triclinic HgMg3S6Zn2 [P1], P1 ordering, 47% unlike pairs by PET-MAD-S 1.6 (machine-learned potential) → energy per atom referenced to the Cm-ordered phase with 33% unlike pairs 0.809 meV per atom
monoclinic AsIn3NSb [Cm], Cm ordering, 56% unlike pairs by PBEsol → energy per atom referenced to the Cm-ordered phase with 33% unlike pairs -49.34 meV per atom